Simulation summary

Cd2AgBa (Cmcm); r2SCAN meta-GGA; ΔEf: -0.32 eV atom⁻¹
Pt3Pd4Nb4 (C2/m); r2SCAN meta-GGA; ΔEf: -0.51 eV atom⁻¹
LiHI3 (P-1); r²SCAN+rVV10; ΔEf: -0.52 eV atom⁻¹
UMgRb2Te4 (P2/m); r²SCAN+rVV10; ΔEf: -1.15 eV atom⁻¹
CuNi15Ti4 (P4/mmm); r2SCAN meta-GGA; ΔEf: -0.35 eV atom⁻¹
Sn2AlNi9 (P4/mmm); r2SCAN meta-GGA; ΔEf: -0.22 eV atom⁻¹
InTlGeSe3 (P21/m); r²SCAN+rVV10; ΔEf: -0.50 eV atom⁻¹
Np2MnNiS5 (Cmc21); r2SCAN meta-GGA; ΔEf: -1.52 eV atom⁻¹